{"compound": "C4Cl6Ge2O4Ru", "space_group": "P21/c", "system": "at 2 GPa", "method": "HSE06+D3", "calculated smallest direct gap [eV]": 4.421}
{"compound": "KBiTi2O6", "space_group": "R3, #146", "method": "GGA-PBEsol", "calculated smallest direct gap [eV]": 2.600, "experiment": "K0.5Bi0.5TiO3 (alloy, P4mm): optical gap 3.01 eV (ceramic, direct, UV-visible)"}
{"compound": "hexacelsian (BaAl2Si2O8)", "space_group": "P-3, #147", "method": "r²SCAN", "calculated smallest direct gap [eV]": 5.728}
{"compound": "LuS2", "space_group": "P2_1/c, #14", "method": "GGA-PBEsol", "remark": "doubtful: the gap is so narrow that the bands may be crossed or inverted", "calculated smallest direct gap [eV]": 1.084}
{"compound": "davemaoite (CaSiO3)", "space_group": "Pm-3m, #221", "method": "HSE", "calculated smallest direct gap [eV]": 6.913, "hole mass (harmonic mean over directions) [m_e]": 0.856}
{"compound": "SrLi2S2", "space_group": "I41/amd", "method": "GW (G0W0 from r2SCAN)", "calculated smallest direct gap [eV]": 4.768}
{"compound": "Hg2Mg3S4Se", "space_group": "I-4m2, #119", "method": "LAK", "calculated smallest direct gap [eV]": 2.027}
{"compound": "Rb2GeClBr5", "space_group": "I4mm, #107", "system": "+1.6% (001) biaxial strain", "method": "MGGAC", "calculated smallest direct gap [eV]": 2.041}
{"compound": "PbTi2SnO6", "space_group": "Fm-3m, #225", "system": "at a pressure of 4 GPa", "method": "TASK", "calculated smallest direct gap [eV]": 1.814}
{"compound": "B2ClBr5", "space_group": "Pm", "method": "r2SCANh", "calculated smallest direct gap [eV]": 5.290}
{"compound": "InAl5SbAs5", "space_group": "P3m1", "system": "at 4 GPa", "method": "HSE", "calculated smallest direct gap [eV]": 1.442, "median energy of the optical transitions [eV]": 5.234}
{"compound": "ThZrTiO6", "space_group": "Cm, #8", "system": "uniaxial [100] strain of -1.6%", "method": "HSE", "calculated smallest direct gap [eV]": 5.112, "energy relative to the unstrained cell [meV/atom]": 1.765, "uniaxial stress, positive in tension [GPa]": -2.552}
{"compound": "Ga8Te5Se3", "space_group": "Pm", "system": "Pm order with 53% unlike pairs", "method": "HSE06+D3", "calculated smallest direct gap [eV]": 1.240, "energy relative to the Pm order with 36% unlike pairs [meV/atom]": -6.771}
{"compound": "C4H9N7", "space_group": "P2_1/m, #11", "method": "r2SCAN+D3(BJ)", "calculated smallest direct gap [eV]": 5.480}
{"compound": "Ba2Ga2O5", "space_group": "Imma", "method": "HSE", "calculated smallest direct gap [eV]": 2.756, "median energy of the optical transitions [eV]": 10.35}
{"compound": "C4H6O2", "space_group": "P2_1/c, #14", "method": "HSE06+D3", "calculated smallest direct gap [eV]": 4.858}
{"compound": "CdHg4SeTe4", "space_group": "Imm2, #44", "method": "HISS+SOC", "calculated smallest direct gap [eV]": 0.203}
{"compound": "KH2PO3S", "space_group": "Cm", "method": "HSE06@PBE", "calculated smallest direct gap [eV]": 6.051}
{"compound": "RbKNaP", "space_group": "P6_3mc, #186", "method": "r²SCAN", "calculated smallest direct gap [eV]": 0.709}
{"compound": "SrGaSiH", "space_group": "P3m1", "system": "-2.4% biaxial strain in the (10-10) plane", "method": "HSE", "calculated smallest direct gap [eV]": 1.627, "energy relative to the unstrained cell [meV/atom]": 8.541, "mean in-plane stress, positive in tension [GPa]": -3.106}
{"compound": "In2ScAlO6", "space_group": "C2/m, #12", "method": "evGW@r2SCAN", "calculated smallest direct gap [eV]": 3.704}
{"compound": "tetragonal Bi4Ti3O12", "system": "at a pressure of 7.5 GPa", "method": "HSE", "calculated smallest direct gap [eV]": 3.890}
{"compound": "Mg4HgSe5", "space_group": "R-3m, #166", "method": "B3PW91", "calculated smallest direct gap [eV]": 1.872, "median energy of the optical transitions [eV]": 6.343}
{"compound": "In3Ga4AlAs8", "space_group": "Pm", "method": "evGW0@r2SCAN", "calculated smallest direct gap [eV]": 0.796}